Calculated properties

In2GaAlP4 [No. 115] was studied in LDA, where its calculated band gap equals 1.30 eV. As measured, Al0.25Ga0.25In0.5P (alloy, F-43m) has a band gap of 2.25 eV (disordered alloy, at direct-indirect crossover composition).
tetragonal BiOCl [P4/nmm] (at 2 GPa) was studied in HSE06@PBE (remark: doubtful: the step to a band edge, which was taken from another method's bands, may not hold here), where its calculated band gap equals 3.66 eV. As measured, BiOCl (P4/nmm) at ambient pressure has a band gap of 3.22 eV.